Compound, System, Method, Remark, Result
wurtzite-phase AlN(0001) layer between two tungsten (110) contacts held at the same potential, "8 cation planes thick, bcc W strained to fit the film, abrupt single-domain model, polarized from bottom to top, with one N vacancy in the outermost layer at the top interface, one per 42 Å², neutral cell, planes counted from the interface that the polarization points away from", r2SCAN+rVV10, not checked against measurements, change in band position relative to the Fermi level in cation plane 1 on introducing the defect -0.01 eV; change in band position relative to the Fermi level in cation plane 2 on introducing the defect -0.05 eV; change in band position relative to the Fermi level in cation plane 3 on introducing the defect -0.10 eV; change in band position relative to the Fermi level in cation plane 4 on introducing the defect -0.14 eV; change in band position relative to the Fermi level in cation plane 5 on introducing the defect -0.18 eV; change in band position relative to the Fermi level in cation plane 6 on introducing the defect -0.23 eV
clean titanium (0001) surface, "ordered monolayer of the thiol C10H5F17S (R-SH → RS* + ½ H2, R = 1H,1H,2H,2H-perfluorodecyl), 3.37 molecules/nm², 1 per cell", rev-vdW-DF2, "this kind of calculation missed its lab check; r2SCAN+rVV10's magnetism here may be an artefact; without spin, though the layer may be magnetic", "monolayer thickness d between the uppermost atoms of the uncoated substrate and of the molecules, neglecting H 13.4 Å"